DFT results

[PBEsol] wurtzite AlN alloyed with Mg at 2.08% of the metal sites and O at 2.08% of the non-metal sites, fully relaxed Al₄₇MgN₄₇O supercell, one special quasi-random structure (remark: not checked against measurements): a = 3.117 Å, c lattice parameter = 4.985 Å
[r2SCAN] wurtzite GaN (P6₃mc), H–Si defect pair (Hᵢ–Si_Ga), charge 0, Cs symmetry, local vibrational mode: the 10th highest of 11, in a phonon gap (remark: its lab check passed, but had no case like this): isotopic shift Δν in the harmonic approximation (³⁰Si relative to ²⁸Si at the Si atom of the defect) = -6.2 cm-1
[r2SCAN] α-quartz SiO₂ (P3₂21), C substitutional on O (CO), most favourable atomic arrangement for each defect charge (remark: not checked against measurements): algebraically smallest eigenvalue of Pij, the elastic dipole tensor, in the -2 charge state with EF at the valence-band edge (positive if the crystal expands) = -3.1 eV, middle principal elastic dipole moment at charge -2, Fermi level at VBM (sign convention: positive expands the crystal) = 1.6 eV, elastic dipole tensor, max. principal value (q = -2, EF at VBM, > 0 for expansion) = 5.1 eV
[optB88-vdW//rev-vdW-DF2] CH3 adsorbed on Ir(111) precovered with 1.9 (MeCp) per nm², 1.61 nm² cell (remark: the same calculation in rev-vdW-DF2 missed its lab check on clean surfaces; the clean surface's cell may differ in width): shift in adsorption energy vs. the clean surface (positive if weaker) = -0.05 eV
[PBEsol] lone aluminum adatom on otherwise adsorbate-free β-Si₃N₄(0001), without surface reaction (remark: the same calculation in r2SCAN+rVV10 missed its lab check; the surface is metastable, as it has a lower form): adatom adsorption energy vs. free atom, sign chosen so that positive means bound = 4.87 eV
[rev-vdW-DF2] H-saturated Si(100)-2×1 (two H per dimer, one on each Si), band of the antisymmetric C-H stretch of CH3 bonded to C (6 modes per cell) at the reacting site after the step Si-H* + Hf(NEtMe)4 → Si-Hf(NEtMe)3* + HNEtMe, 1.2 nm² surface cell (remark: not checked against measurements; the product may have lower forms): absolute IR intensity A per cell (E-field perpendicular to the surface) = 27 km/mol
[optB88-vdW on rev-vdW-DF2 geometries] bare monoclinic HfO2(001), ordered monolayer of the carboxylic acid C19H38O2 (R-COOH → RCOO* + H*, R = octadecyl, H* on a surface anion) (remark: not checked against measurements; a small difference, which magnifies errors; at one density or more, includes a rearrangement of the surface): energy change per molecule added on taking the packing density from 2.53 to 3.79 per nm² (negative if energy is released) = -4.5 eV
[r2SCAN] amorphous 1:1:4 indium-gallium-zinc oxide, nearest metal to an H on metal at an O vacancy holding one H (charge -1; with two electrons trapped on metals) (remark: such values missed their lab check; a learned potential made the glass; most sites may ionize in a larger cell; some sites include a lasting rearrangement of the glass; most sites are probably less stable than at charge +1): upper end of the range of unsigned ⁷¹Ga quadrupole couplings C_Q at 4 such gallium sites = 24.1 MHz, 1σ dispersion of the absolute quadrupole coupling constant C_Q of gallium-71 over 4 sites occupied by gallium = 5.6 MHz
[PBEsol (partly with r2SCAN force constants) + T-matrix and Boltzmann transport] rutile GeO₂, N substitutional on O (NO), RTA solution at 300 K, charge-neutral centers with 1 unpaired electron, N_def = 1×10^20 cm^-3 (remark: the same calculation in r2SCAN missed its lab check; leaves out scattering by the defect's spin or reorientation): frequency below which phonons contribute 50% of κL = 4.0 THz, phonon MFP at 50% thermal conductivity accumulation = 59 nm
[r2SCAN + T-matrix and Boltzmann transport] ZnInGaO₄ (R3m), Se substitutional on O (SeO), ordered configuration, O site (1 Ga, 3 Zn neighbors), charge state q = 0, n_def = 1 × 10²⁰ cm⁻³, T = 300 K, BTE-RTA (remark: this method missed its lab check; the real, disordered material conducts heat much less well): frequency below which phonons contribute 50% of κL = 1.3 THz, phonon MFP at 50% thermal conductivity accumulation = 240 nm
[r2SCAN-D4//ωB97X-D3(BJ)] gas-phase dissociative ionization e⁻ + AlMe2(OCH2CF3) → AlMe(OCH2CF3) + CH3⁺ + 2 e⁻ (remark: not checked against measurements): reaction threshold energy from thermochemistry at 0 K = 13.43 eV
[PBEsol] TiAl (P4/mmm), O atoms randomly occupying interstitial sites, c = 11.8/100 per lattice site: smallest nearest-neighbour separation between oxygen atoms = 2.69 Å, d_min(O–Al) = 1.81 Å, d_min(O–Ti) = 2.01 Å, smallest nearest-neighbour separation between aluminum atoms = 2.71 Å, d_min(Al–Ti) = 2.64 Å, smallest nearest-neighbour separation between titanium atoms = 2.71 Å
[HSE06+rVV10 on r2SCAN+rVV10 geometries] Ga adatom on free-standing h-BN monolayer containing a four-atom nanopore (one N and its three nearest neighbours) with one H attached to each of its 6 rim atoms (remark: the same calculation in r2SCAN+rVV10 missed its lab check): binding strength at the deepest site, measured from the isolated atom (positive if bound) = 0.47 eV, energy of the transition state for crossing the sheet, with the free atom as zero = 0.62 eV, energy of the lowest-energy site referenced to the adatom on the pristine sheet = -0.16 eV, energy change from an adatom on the pristine sheet to the transition state for crossing the sheet = 0.93 eV
[ωB97M-V//ωB97X-D3(BJ)] gas-phase dissociative electron attachment e⁻ + Ru(allyl)Br(CO)3 → Ru(allyl)(CO)3⁻ + Br (remark: not checked against measurements): reaction threshold energy from thermochemistry at 0 K = 1.06 eV
[transition-state theory on rev-vdW-DF2//r2SCAN+rVV10] pristine Ru(0001), (cyclopentadienyl)tris(dimethylamido)hafnium adsorbed on a full inhibitor layer of trimethoxy(propyl)silane (bound by Si(nPr)(OMe)3 → SiC6H15O3* + ½ H2; 1.9 per nm²), less one molecule per cell,, surface cell area 1.57 nm² (remark: not checked against measurements; with estimated vibrations): activation energy for molecular desorption from the Arrhenius equation at 250 °C = 1.81 eV, common logarithm of k_des in s⁻¹ for the molecularly adsorbed species leaving intact at 150 °C = 2.3, common logarithm of k_des in s⁻¹ for the molecularly adsorbed species leaving intact at 250 °C = 6.4, common logarithm of k_des in s⁻¹ for the molecularly adsorbed species leaving intact at 350 °C = 9.2
[transition-state theory on r2SCAN+rVV10] pristine W(110), reaction Hf(NMe2)4 → Hf(NMe2)3* + NMe2* (Hf(NMe2)4 = tetrakis(dimethylamido)hafnium) at a full inhibitor layer of HCOOH (bound by HCOOH → CHO2* + ½ H2; 7.4 per nm²), 1.48 nm² slab cell, gas phase at 10 Pa (remark: not checked against measurements; from a constrained structure, not a true saddle; the inhibitors move aside, over an unknown barrier; with estimated vibrations): log10 of the attempt frequency for reaction from the adsorbed state in s⁻¹ at 250 °C = 12.8, log10 of the forward rate constant from the adsorbed state (s⁻¹) at 250 °C = -24.2
[HSE06] O-vacancy defect near the interface of an amorphous SiO₂ film on amorphous InGaZnO₄ (model #2), 3.2 Å from interface 1 in a-InGaZnO₄, coordinated by 2 Ga and 1 Zn (remark: one site in one model; the glass itself may hold the carrier; a nearby site is lower; a lower state of another sort isn't counted; not converged with the cell's size; a lower structure may be missing; this method missed its lab check; includes rebonding): ΔQ (+2/0) = 29.2 amu^½ Å
[r2SCAN] MgO (Fm-3m), in shear on (110) along [1-10], other stresses relaxed: ΔV/V0 at shear strain γ = 1.4% = 0.0 %, ΔV/V0 at shear strain γ = 3.5% = 0.2 %, ΔV/V0 at shear strain γ = 7% = 0.8 %, ΔV/V0 at shear strain γ = 10.5% = 1.7 %, ΔV/V0 at shear strain γ = 14% = 2.9 %
[scalar-relativistic Hartree-Fock] an isolated pair of neutral F and Zr atoms, lowest electronic state found, relative to the separate atoms (remark: not checked against measurements): potential energy of interaction with the atoms 1 Å apart = 47.58 eV, potential energy of interaction with the atoms 1.1 Å apart = 28.21 eV, potential energy of interaction with the atoms 1.2 Å apart = 15.94 eV, potential energy of interaction with the atoms 1.3 Å apart = 7.855 eV, potential energy of interaction with the atoms 1.4 Å apart = 2.578 eV, potential energy of interaction with the atoms 1.5 Å apart = -0.766 eV
[DD-r2SCAN] C (Fd3̄m), Ti at a substitutional site (TiC), most favourable atomic arrangement for each defect charge: relaxation volume of the defect with charge +1, electron chemical potential at the VBM = 11.3 Å3, defect relaxation volume in charge state +1 at EF = E_CBM = 12.1 Å3, lower bound over defect orientations of the formation energy change per unit tensile biaxial strain in the (001) plane, charge +1, Fermi level at VBM = -591 meV/%, upper bound over defect orientations of the formation energy change per unit tensile biaxial strain in the (001) plane, charge +1, Fermi level at VBM = -584 meV/%, lowest slope of formation energy vs. tensile strain among defect orientations, uniaxial stress along [110], charge +1, Fermi level at the valence band maximum = -400 meV/%, upper limit over orientations of the formation energy vs. tensile strain slope, uniaxial stress along [110], charge +1, Fermi energy at the valence band edge = -185 meV/%
[HSE06 on r2SCAN geometries] amorphous 1:3:6 indium-gallium-zinc oxide, O atom (bonded to 1 Ga and 2 Zn; 3.50 Å from the defect) at interstitial H (charge -1; as a hydroxyl; nearest metals Zn at 2.4 Å, Zn at 2.5 Å, Ga at 2.8 Å, Ga at 2.9 Å and Zn at 2.9 Å) (remark: such values missed their lab check; a learned potential made the glass; it may ionize in a larger cell; metals trap two of the electrons, and in HSE06 such forms are almost never as stable as charge +1): oxygen-17 quadrupolar coupling C_Q = 5.22 MHz
[scalar-relativistic r2SCAN] pair of neutral Ar and Ru atoms in vacuum, spin treatment: unrestricted, state: lowest found: Nα − Nβ at R = 1.3 Å = 2, Nα − Nβ at R = 1.4 Å = 2, Nα − Nβ at R = 1.5 Å = 2, Nα − Nβ at R = 1.6 Å = 2, Nα − Nβ at R = 1.8 Å = 2, Nα − Nβ at R = 2 Å = 2
[HSE06] interstitial oxygen in a stack of amorphous Al₂O₃ sandwiched between TaN(001) electrodes with 4.8 more O atoms per nm², at interface 2, 2.0 Å away from the last atomic plane of the electrode, 8.0×10¹³ cm⁻² (remark: one site in one model; the defect moves or rebonds away from this site): ΔN_Bader of the electrode due to the defect (positive for electrons gained) = -0.80, Bader effective charge of the O atom (negative = electrons gained) = -1.20 e
[r2SCAN] Sc₃Ni₄Ge₄ (Immm), cell setting with a < b < c: lattice constant a = 3.892 Å, b-axis lattice constant = 6.572 Å, unit-cell parameter c = 12.839 Å